DFT results

HSE06 hybrid DFT run on nitrogen on the oxygen site with added fluorine near the interface of a-Al2O3 on a-InGaZnO4, 2.5 Å into the a-InGaZnO4 from interface 1 (remark: one site in one model; not checked against measurements) finished: F binding energy at fixed charge state q = -1 (free-atom reference, positive = bound) = 2.96 eV
r2SCAN meta-GGA run on AlN, H-vacancy pair (H_{i}–V_{Al}), charge -1, C1 but nearly Cs symmetry, local vibrational mode: the 2nd highest of 3, a bend or wag of H across its bond to N finished: harmonic wavenumber = 1021 cm⁻¹, harmonic LVM frequency for ¹⁵N instead of ¹⁴N at one nitrogen located 1.03 Å from the defect hydrogen = 1018 cm⁻¹
LAK ΔSCF on r2SCAN geometries run on amorphous ternary oxide containing indium and zinc in a mole ratio of 1 to 3, O atom (neighbours Zn at 1.88 Å (which has 4 O), Zn at 1.91 Å (3 O), Zn at 1.97 Å (4 O); 2.32 Å from the defect) at an O vacancy with one H 3.4 Å away (charge -1; as H on metal; the missing O was bonded to 4 Zn; the metals nearest to the vacant site are In at 1.8 Å, Zn at 1.9 Å, Zn at 1.9 Å, Zn at 2.7 Å and Zn at 3.1 Å) (remark: not checked against measurements; a learned potential made the glass; it may ionize in a larger cell; metals trap two of the electrons, and in HSE06 such forms are almost never as stable as charge +1; without the cell's charged background, about 0.2 eV higher per unit of positive charge) finished: O 1s chemical shift in binding energy, referenced to the average of all O sites in the defect-free film = -1.38 eV
r2SCAN meta-GGA run on zinc-blende ZnS [F-43m], K in an interstitial position (K_{i}) (remark: a lower state may be missing) finished: number of unpaired electrons (q = +1) = 0.0, number of unpaired electrons (q = 0) = 1
r2SCAN+rVV10//rev-vdW-DF2 run on HMe-amd adsorbed on Al/Cu-terminated θ-CuAl2(101), HMe-amd: N,N'-dimethylacetamidine (remark: the same calculation in rev-vdW-DF2 missed its lab check) finished: adsorption energy ΔE_ads (exothermic negative) = -1.78 eV, reaction energy to form it from the gases CH4, NH3 and H2 = 3.37 eV
ωB97M-V/SMD//B3LYP-D4 run on Mo–O bond scission in MoO2(OH)-OMoO2OH, a molecular model of MoO3, via acidic hydrolysis with H3O⁺ in water, hydrolysis in 1 M etchant with 2 extra explicit solvent waters (remark: this method missed its lab check; includes the metal's uptake of water; the metal may hold too few waters; forms with a further bridge, which can be much lower, were left out) finished: G(reactant complex) − G(separated reactants) at 25 °C = 13.0 kJ/mol, Gibbs free energy of the TS relative to separated reactants, Mo-O cleavage with H transfer, at 25 °C = 47.5 kJ/mol, Gibbs free energy of the product complex relative to the separated reactants at 25 °C = 36.3 kJ/mol
RPBE//rev-vdW-DF2 run on c-[CCHCH(O)CHCH]* + O* → c-[CCCHCH(O)CH]* + OH* on Ir(100) finished: E_a relative to separately adsorbed reactants = 1.29 eV
r2SCAN ΔSCF on r2SCAN+rVV10 geometries run on hydroxylated h-La2O3(0001) with 10.0 OH nm⁻², C atom (bonded to 3 H and C) of intact adsorbed acetic acid, coverage = 0.83/nm2 (remark: not checked against measurements; one of several forms of this termination; the surface is metastable, as it has a lower form; at best metastable, as a reacted form is lower; a bond of the surface opens) finished: C 1s BE shift due to initial-state effects (ref. C bound to 3 H and C in AcOH vapour) = -1.25 eV